Calculated properties

* trigonal Sn$_{2}$PdAu (11$\bar{2}$0) surface in P$\bar{3}$m1, slab thickness = 6.3 Å: PBE mean nearest-neighbour (NN) spacing 2.730 Å, slab thickness between the outermost nuclei 4.108 Å, min. internuclear distance 2.675 Å